Computed values

Mg3Zr4N7 (space group I4/mmm); r2SCAN+rVV10; net magnetization 0.00 μB per atom
Zr7I6Br8 (space group R3); r²SCAN; net magnetization 0.00 μB per atom
Y2InN3 (space group Immm); r²SCAN; net magnetization 0.00 μB per atom
pyrochlore Ca2Ru2O7; r²SCAN; net magnetization 0.00 μB per atom
SrMg2F6 (space group Pnma); r²SCAN; net magnetization 0.00 μB per atom
MnAl2O4 spinel (space group Fd-3m); r2SCAN+U; net magnetization 0.00 μB per atom
CdSiAs2 (space group P-42c); r2SCAN+rVV10; net magnetization 0.00 μB per atom
MgTiN2 (space group I41/amd); r²SCAN; net magnetization 0.00 μB per atom